First-principles data

compound & symmetry & case & theory & remark & result \\
\hline
Sr$_2$Au$_2$Bi & Cmmm & - & GGA-PBEsol & - & density of electronic states g(E) within roughly 0.2 eV on either side of the Fermi level 0.277 states/eV per atom \\
HfTa$_2$NbC$_3$ & R3m & - & r²SCAN & - & density of electronic states g(E) within roughly 0.2 eV on either side of the Fermi level 0.649 states/eV per atom \\
Ta$_4$RhFe$_3$ & P4/mmm & under +0.75% shear between [100] and [001] & GGA-PBEsol & - & density of electronic states g(E) within roughly 0.2 eV on either side of the Fermi level 0.902 states/eV per atom; near-E$_F$ spin polarization 37.87 %; maximum atom-resolved spin moment 1.340 μB; E(ε) − E(0) 0.159 meV atom⁻¹; shearing stress (τ) 0.474 GPa \\
ScRhIn$_5$ & P4/mmm & - & WC & - & density of electronic states g(E) within roughly 0.2 eV on either side of the Fermi level 0.327 states/eV per atom \\
HfWV$_2$Si$_4$ & Pmm2 & - & GGA-PBEsol & - & density of electronic states g(E) within roughly 0.2 eV on either side of the Fermi level 0.665 states/eV per atom; VRH shear modulus G 52.48 GPa; Hill Young's modulus E$_H$ 143.4 GPa; isotropic Poisson ratio (VRH) 0.366; longitudinal sound velocity v$_l$ (polycrystalline) 5.464 km s⁻¹; aggregate shear-wave velocity V$_S$ 2.512 km s⁻¹ \\
Sn4As3P & Pm-3m & - & rev-vdW-DF2 & doubtful & density of electronic states g(E) within roughly 0.2 eV on either side of the Fermi level 0.294 states/eV per atom \\
PbO2 & Fm-3m & at 3 GPa & vdW-DF2 & - & density of electronic states g(E) within roughly 0.2 eV on either side of the Fermi level 0.454 states/eV per atom; mean Fermi speed 1.825 10⁵ m/s \\
Zr$_8$OsRu & P$\bar{1}$ & +1.6% uniaxial strain parallel to [001] & r²SCAN & - & density of electronic states g(E) within roughly 0.2 eV on either side of the Fermi level 1.080 states/eV per atom; E(ε) − E(0) 2.888 meV atom⁻¹; uniaxial normal stress (compression negative) 2.482 GPa \\
V$_4$ZnC$_2$As & P$\bar{6}$m2 & - & r2SCAN-L & - & density of electronic states g(E) within roughly 0.2 eV on either side of the Fermi level 0.555 states/eV per atom \\
ScGa2 & Cmcm & - & GGA-PBEsol & - & density of electronic states g(E) within roughly 0.2 eV on either side of the Fermi level 0.570 states/eV per atom \\
Hf$_2$NbGe$_2$ & P4/mbm & - & optB88-vdW & - & density of electronic states g(E) within roughly 0.2 eV on either side of the Fermi level 0.436 states/eV per atom \\
FeCo$_2$Ni & I$\bar{4}$m2 & biaxially strained by +1.6% in the (001) plane, cell otherwise fixed & LDA & - & density of electronic states g(E) within roughly 0.2 eV on either side of the Fermi level 0.922 states/eV per atom; mean Fermi speed 2.959 10⁵ m/s; near-E$_F$ spin polarization -41.52 %; maximum atom-resolved spin moment 2.519 μB; magnetocrystalline anisotropy energy (MAE, easy axis positive) 0.026 meV atom⁻¹; magnetocrystalline anisotropy constant K (K > 0 for an easy axis) 0.396 MJ/m³ \\